Simulation summary

With rev-vdW-DF2, we obtain for the reaction TaHCp2(NH)* → TaCp2(NH)* + H* on N-terminated ε-TaN(10-11) (remark: this method puts whole depositions too far uphill) a ΔE of reaction with adsorbates at infinite separation of -0.50 eV.
With transition-state theory with Eckart tunneling on PBE0-D3(BJ)//ωB97X-D3(BJ), we obtain for the homogeneous gas-phase protolytic reaction between Mo(NH2)Cl4 and NH3 producing Mo(NH2)2Cl3 and HCl (remark: the same calculation in ωB97M-V missed its lab check on rates) a log10(k∞/cm³ molecule⁻¹ s⁻¹) at 100 °C of -17.5, a log10(k∞/cm³ molecule⁻¹ s⁻¹) at 200 °C of -16.7, a log10(k∞/cm³ molecule⁻¹ s⁻¹) at 300 °C of -16.1 and a log10(k∞/cm³ molecule⁻¹ s⁻¹) at 400 °C of -15.7.
With rev-vdW-DF2, we obtain for an adatom of Cl on free-standing monolayer ZrNCl (β) (remark: a further charge may be stable) a q at EF = E_VBM + Eg/2 of 0.00 e.
With r2SCAN, we obtain for an In atom (bonded to 5 O; 2.70 Å from the defect) at an O vacancy holding two H (charge +2; as one H on metal and a hydroxyl; the missing O was bonded to 2 In and 2 Zn; nearest metals In at 1.9 Å, Zn at 2.1 Å, Zn at 2.2 Å, In at 2.6 Å and Zn at 3.7 Å) in non-crystalline In–Ga–Zn oxide with [In]:[Ga]:[Zn] = 5:1:3 (remark: not checked against measurements; a learned potential made the glass; without the cell's charged background, about 0.2 eV higher per unit of positive charge; with the core hole its sign may differ) an In 1s binding energy shift without final-state effects, relative to the In average in the defect-free film of 0.03 eV and an initial-state contribution to the In 1s binding energy shift, referenced to the same atom with no defect present of 0.20 eV.
Calculations on an O atom (bonded to 2 In and 1 Zn at 1.93 to 2.10 Å) in amorphous In-Zn-O with In:Zn = 1:2 (defect-free, quenched sample 4) with r2SCAN with semicore states (remark: such values missed their lab check; a learned potential made the glass) yield a C_Q(¹⁷O) of 3.09 MHz.
With r2SCAN on r2SCAN+rVV10 geometries, we obtain for the adsorbed product of the step H2S → SH* + H* (H2S dissociates at a bond to H) on p(2×2) asymmetric-dimer reconstruction of clean Ge(100) (coverage 0.78 per nm²) (remark: the product may have lower forms) a ΔE_vac relative to the adsorbate-free surface of 0.10 eV.
With RPBE at r2SCAN's lattice, we obtain for a La–Si defect pair (La(Zr)–Si(Zr)) in m-ZrO2 (charge -1, C1 symmetry, local vibrational mode: the highest of 3, mainly a stretch of O-Si) (remark: its lab check passed, but had no case like this) a harmonic frequency ω of 933 cm^-1.
Calculations on the band of the bend of OH bonded to In (mixed with the torsion of OH bonded to Si; the lower in wavenumber of 2 such; one mode per cell) at the reacting site after the step In-O-H* + HfCl4 → In-O-HfCl3* + HCl (earlier: InMe3 binds at O-H and loses Me as CH4, then H2O replaces the grafted group's Me with OH, releasing CH4 (twice)) on hydroxylated (101) face of α-cristobalite SiO2 with 4.9 OH nm⁻² present as single silanols (1.6 nm² cell) with r2SCAN+rVV10 (remark: such values missed their lab check in r2SCAN+rVV10; the product may have lower forms) yield a harmonic frequency ω of 763 cm^-1 and an ω_harm (D in place of H) of 559 cm^-1.
Calculations on Ti on Hf's site next to interstitial H in monoclinic HfO2 [P21/c] (net spin 0 μB at charge -1 and 1 μB at charge -2, in a metastable form at charge -1) with r2SCAN (remark: one charge is never the lowest (negative U); the pair isn't bound at some charges; the host also self-traps holes; such barriers missed their lab check, and real ones can be far lower) yield a hole capture barrier Eb (classical, CCD, initial charge state q = -2) of 2.18 eV and a nonradiative hole capture barrier in the Marcus approximation, charge state -2 before capture of 1.77 eV.
Calculations on the reaction ScCp2Cl* → Sc(cyclo[CCHCHCHCH])CpCl* + H* on Al/Sc-terminated Al3Sc(111) precovered with 10.3 H per nm² (2.03 nm² cell) with optB88-vdW//rev-vdW-DF2 (remark: the same calculation in rev-vdW-DF2 missed its lab check on clean surfaces' barriers; any barrier to entering the layer is left out) yield an Ea,app (from the gas-phase reactant) of -0.10 eV.
Calculations on atomic S on the Rh(100) surface (1.7 S atoms/nm², most stable site) with rev-vdW-DF2 yield a z(S) − z(top atoms of clean surface) of 1.37 Å, a minimum S–Rh interatomic distance of 2.34 Å and a S Bader charge of -0.29 e.
With HSE06, we obtain for vanadium on the Ti site in anatase TiO2 (charge -1, spin 1, about C2v symmetry, nucleus: O with 2 Ti at 1.85 to 1.93 Å and 1 V at 2.01 Å, 2.01 Å from the atom with the most spin, mean of 2 alike) a principal component of A(¹⁷O) with the smallest absolute value of -0.13 MHz, a ¹⁷O A-tensor eigenvalue of intermediate magnitude of 2.27 MHz, a largest-magnitude principal value of the ¹⁷O hyperfine tensor of 2.92 MHz and a core-polarisation term of the isotropic ¹⁷O HFCC of 0.28 MHz.